Q: What does LAK on r2SCAN geometries give for a Ga atom (bonded to 4 O; 3.65 Å from the defect) at an O vacancy holding one H (charge +1; as H on metal; the missing O was bonded to 1 In, 1 Ga and 2 Zn; nearest metals Ga at 1.9 Å, In at 2.3 Å, Zn at 2.6 Å, Zn at 3.1 Å and In at 3.6 Å) in a-InGaZnO₄ (remark: such values missed their lab check; a learned potential made the glass; includes a lasting rearrangement of the glass)?
A: The quadrupole interaction constant C_Q of the ⁷¹Ga nucleus is 13.5 MHz.